First-principles data

## reaction Hf(CH3)2Cp2* + H* → Hf(CH3)2(Cp)* + CpH* on Hf/N-terminated HfN(100)
harmonic transition-state theory on RPBE//rev-vdW-DF2 results
remark: the saddle is only one stage's, and another may be higher; DFT didn't follow the whole path
base-10 logarithm of the per-site reverse rate constant in s⁻¹ at 300 °C and unit coverages: -11.4

## IGZO (No. 160), Ba<sub>In</sub> defect, ordered structure, charge state -1, phonon-carrier scattering neglected, defect concentration 1×10²⁰ cm⁻³, directionally averaged
PBEsol (partly with r2SCAN force constants) + T-matrix and Boltzmann transport results
remark: the same calculation in r2SCAN missed its lab check on dopants that give free carriers; the real, disordered material conducts heat much less well
κ<sub>L</sub> (300 K, defect mass perturbation only): 22.5 W m⁻¹ K⁻¹

## wurtzite gallium mononitride (No. 186), Os<sub>Ga</sub> defect, ground-state structure at each charge state q
DD-r2SCAN results
remark: not checked against measurements
algebraically smallest eigenvalue of P<sub>ij</sub>, the elastic dipole tensor, in the 0 charge state (positive if the crystal expands): 1.3 eV
intermediate eigenvalue of the elastic dipole tensor in charge state 0 (positive for lattice expansion): 4.5 eV
P<sub>1</sub> in the 0 charge state (elastic dipole principal values ordered P<sub>1</sub> ≥ P<sub>2</sub> ≥ P<sub>3</sub>, positive for dilatation of the crystal): 10.3 eV

## beta-trisilicon tetranitride, C<sub>Si</sub>–C<sub>Si</sub> center, spin state with total moment 1 μB for defect charge -1 and 0 μB for defect charge -2, metastable form of the defect at charge -1
DFT-r2SCAN results
remark: one charge is never the lowest (negative U); such values missed their lab check
effective phonon frequency ħΩ for charge state -1 in the -1/-2 configuration coordinate diagram: 49 meV
lattice relaxation energy in charge state -2, starting from the relaxed structure of charge state -1: 0.65 eV
HR factor, q = -2, starting at the q = -1 geometry: 7.3
effective phonon frequency ħΩ for charge state -2 in the -1/-2 configuration coordinate diagram: 77 meV
emission FWHM at 0 K for electron capture in charge state -1: 0.65 eV

## alpha-quartz silicon(IV) oxide, Cd<sub>Si</sub> defect, -1 charge state, S = 1/2, symmetry close to C1
DFT-HSE06 results
integrated spin density summed over all Cd sites: 0.00 electrons
integrated spin density summed over all O sites: 1.00 electrons
integrated spin density summed over all Si sites: 0.00 electrons

## the fifth transition state in the aqueous cleavage of the Si-N bond of SiF3-N(SiH3)2 (a cluster model of silicon nitride) by water, 2 further explicit waters, in pure water, associative path; at this point: Si-N breaks
B3LYP-D4/C-PCM results
interatomic distance r(Si-N) for the bond to the departing group: 2.340 Å
unsigned wavenumber of the imaginary mode: 170 1/cm

## an As dangling bond (backed by two Ga and one In) near the interface of Al2O3 on In0.5Ga0.5As(110), 1.1 Å into the In0.5Ga0.5As from interface 2, the lower (110) face of In0.5Ga0.5As against Al2O3, total charge -1, reaction: As-H + H in a bond of the channel → bare As + H2
HSE06 + transition-state theory with a kT/h prefactor results
remark: one path at one site in one model; the bonds that change differ from those named; the products have a lower arrangement; not checked against measurements
base-10 logarithm of the reverse rate constant (s⁻¹) including zero-point energy at 125 °C: -5.1
base-10 logarithm of the reverse rate constant (s⁻¹) including zero-point energy at 400 °C: 2.5

## monoclinic hafnium dioxide (No. 14), C<sub>O</sub>–Lu<sub>Hf</sub> center, charge 0, spin 1/2, on the O site with 3 Hf at a mean 2.08 Å, about C1 symmetry, nucleus: O with 3 Hf at 2.04 to 2.13 Å, 2.72 Å from the atom with the most spin
DD-PBE0 on HSE06 geometries results
remark: the sign means little, as η is near 1
¹⁷O nuclear quadrupole coupling e²Qq/h: -0.74 MHz

## alpha-Al2O3 (R-3c), N on O's site next to Zr on Al's site, charge +1, spin 1/2, about C1 symmetry, nucleus: Zr with 5 O at 1.97 to 2.17 Å and 1 N at 2.18 Å, part of the defect, 2.18 Å from the atom with the most spin
DFT-HSE06 results
remark: the isotropic part lacks core polarization
Zr-91 spin-dipolar hyperfine constant A<sub>dip</sub> (A∥ = A<sub>iso</sub> + 2A_dip): -11.3 MHz

## PH3 adsorbed on bare tetragonal W2N(001), of the β-Mo2N type, coverage 0.68 per nm², intact
vdW-DF2 results
remark: the surface is metastable, as it has a lower form; at best metastable, as a reacted form is lower in r2SCAN+rVV10
d<sub>min</sub>(P_ads-W_surf): 2.55 Å

## TiO<sub>2</sub> (amorphous), reaction Ti-O + CH3OH → Ti-OCH3 + H-O of one molecule with one Ti-O bond, representative scissile bond of 1.97 Å, attacked Ti center 6-fold coordinated by O, departing O 3-fold by Ti, angled 102° and 145° from that bond
rev-vdW-DF2 on r2SCAN+rVV10 geometries results
remark: not checked against measurements; a learned potential made the glass; other bonds change too; the search is unsure in glasses with a metal
encounter complex energy relative to the infinitely separated molecule and glass: 1.83 eV

## a-InZnO (In:Zn = 1:5), H atom (of a hydroxyl; nearest O at 0.995 and 1.79 Å; its O has Zn at 2.07 Å (which has 4 O), In at 2.15 Å (5 O), In at 2.35 Å (6 O)) at an O vacancy holding two H (charge +2; as one H on metal and a hydroxyl; the missing O was bonded to 2 In and 2 Zn; nearest metals Zn at 1.8 Å, In at 2.4 Å, In at 2.4 Å, Zn at 2.8 Å and Zn at 3.6 Å)
LAK on r2SCAN geometries results
remark: such values missed their lab check, which had only other elements; a learned potential made the glass
electric quadrupole coupling constant C_Q of the ²H nucleus: 0.203 MHz
EFG asymmetry parameter η: 0.05

## bare θ-TaN(0001), ending in Ta, ordered monolayer of the phosphonic acid C10H6F17O3P (R-PO(OH)2 → RPO3H* + ½ H2, R = 1H,1H,2H,2H-perfluorodecyl), 3.84 molecules per nm², 2 per cell
BEEF-vdW on rev-vdW-DF2 geometries results
remark: not checked against measurements
work function of the bare surface: 5.25 eV

## bare GaAs(111)B surface in its (2×2) phase, reaction HCl(g) → Cl* + H* (dissociative adsorption) at two atoms of one trimer (bare As and bare As), 1.66 nm² surface cell
r2SCAN+rVV10 results
TS distance between the Cl and As atoms that become bonded: 2.94 Å
TS distance between the H and As atoms that become bonded: 1.53 Å
TS bond length of the Cl–H bond that is cleaved: 2.19 Å
minimum possible magnitude of the imaginary frequency at the saddle point: 430 1/cm

## an isolated pair of neutral Ta and Hg atoms, lowest electronic state found, the interaction energy over the bare nuclei's repulsion
scalar-relativistic r2SCAN results
remark: not checked against measurements
Coulomb screening factor for atoms 0.45 Å apart: 0.0412
Coulomb screening factor for atoms 0.5 Å apart: 0.0321
Coulomb screening factor for atoms 0.6 Å apart: 0.0196
Coulomb screening factor for atoms 0.7 Å apart: 0.0126
Coulomb screening factor for atoms 0.8 Å apart: 0.00832
Coulomb screening factor for atoms 0.9 Å apart: 0.00558

## association complex formed by Mo(CH<sub>3</sub>)Cl<sub>3</sub> and Al(CH<sub>3</sub>)<sub>3</sub> in the gas phase before they exchange ligands to yield Mo(CH<sub>3</sub>)<sub>2</sub>Cl<sub>2</sub> and Al(CH<sub>3</sub>)<sub>2</sub>Cl, multiplicity = 3
PBE0-D3(BJ)//ωB97X-D3(BJ) results
remark: not checked against measurements
H<sub>rel</sub> (298 K, separated reactants as zero): -36.8 kJ mol⁻¹